Computed values

formula; space group; case; method; remark; change in the rigid work of separation per Mo atom (from the pure crystal's) [eV]; peak traction (in rigid separation, estimated at r2SCAN's peak opening) [GPa]; relative change in the peak traction (from the pure crystal's, estimated at r2SCAN's peak opening) [%]
Al; Fm-3m; cleavage through a sheet of Mo on Al sites in the (111) plane, 3.63 Mo per nm² or 1 per 4 primitive cells of the plane, neutral cell, cut between atomic planes 2.30 Å apart; RPBE on rescaled r2SCAN geometries; not checked against measurements; 0.68; 13.6; 26.2